Computed values

chalcopyrite ZnSnAs2 (I-42d)
functional: PET-OMat-S (machine-learned potential)
energy difference ΔE with respect to the P3m1 phase: -34.33 meV/atom

wurtzite germanium carbide (P6_3mc, No. 186), wurtzite-type initial configuration
functional: LDA (VWN)
remark: doubtful: it includes the strain energy of another functional's geometry
energy difference ΔE with respect to the P3m1 phase: 2.60 meV/atom

SiC (P63/mmc)
functional: GFN1-xTB (tight binding)
energy difference ΔE with respect to the P3m1 phase: 851.3 meV/atom

Ge2Si (I4/mmm)
functional: DFT (PBEsol)
remark: doubtful: it includes the strain energy of another functional's geometry
energy difference ΔE with respect to the P3m1 phase: 336.5 meV/atom

LiAlO2 (R3m)
functional: optB88-vdW
energy difference ΔE with respect to the P3m1 phase: -187.3 meV/atom

CsCl-type titanium aluminide
functional: MEAM (force field)
energy difference ΔE with respect to the P3m1 phase: -138.0 meV/atom

hexagonal SiSn (P6_3mc, No. 186)
functional: DFT (PBE)
remark: doubtful: it includes the strain energy of another functional's geometry
energy difference ΔE with respect to the P3m1 phase: -3.22 meV/atom

CuAu-ordered InGaSb2 (P-4m2)
functional: DFT (PBEsol)
energy difference ΔE with respect to the P3m1 phase: -15.36 meV/atom